Calculated properties

At the DFT (r2SCAN) level, TiNi6Ge (P4/mmm) shows a formation energy of -0.4 eV/atom. According to hybrid DFT (HSE06), Mg2Sb2Zn (Ibam) (remark: doubtful: it includes the strain energy of another functional's geometry) has a formation energy of -0.3 eV/atom. At the DFT (r2SCAN) level, potassium uranate (K2UO4) (I4/mmm) shows a formation energy of -2.9 eV/atom. In the lab, it shows a formation enthalpy of -1921.3 kJ/mol (298 K). According to hybrid DFT (HSE06), BGeLiS4 (I-4) has a formation energy of -0.7 eV/atom.